First-principles data

## copper(II) tantalate (CuTa2O6) in Immm, substitutional W on the Ta site, substituted fraction x = 1/8
EV93 results
net spin magnetization integrated over the cell: 3 Bohr magnetons
maximum local spin moment: 0.504 Bohr magnetons

## plutonia (PuO2) in Fm-3m, substitutional Cl on the O site, substituted fraction x = 1/16
PBEsol results
net spin magnetization integrated over the cell: 33 Bohr magnetons
maximum local spin moment: 3.778 Bohr magnetons